r2SCAN+D3(BJ) predicts that trigonal ZrPt3Se6Te2 (P3m1) has a mean atomic volume of 23.1 Å³ per atom.
PBE0@PBE predicts that hexagonal ZnTe (P63mc) (P63mc (form 2) before relaxation) has a calculated band gap of 2.84 eV. In experiments on ZnTe (cubic, F-43m), the band gap is 2.28 eV (300 K, direct).
r2SCAN predicts that Rb2Cu2TiS4 (P42/mcm) has a harmonic mean of the directional hole effective masses of 0.932 m0.
HSE06 gives hexagonal CaGa2Bi2 (P63/mmc) a min. optical phonon freq. at Γ (imag. as negative) of 30.61 cm⁻¹.
rVV10 gives C6H14Cl4CoAs2 (P21/c) a formation energy from the elements of -0.25 eV atom⁻¹.
PET-OMAD-S (machine-learned potential) gives orthorhombic Ti2MoGe2Si4 (C222) ((100) plane strained biaxially by +1.5%) a mean atomic volume of 14.4 Å³ per atom.
SevenNet-0+D3(BJ) (machine-learned potential) predicts that monoclinic HfPtO4 (C2/m) has a min. optical phonon freq. at Γ (imag. as negative) of 67.25 cm⁻¹.
PBEsol predicts that orthorhombic ordered Ba0.25Ca0.75O (Cmmm) (at 6 GPa) has a mean atomic volume of 14.6 Å³ per atom.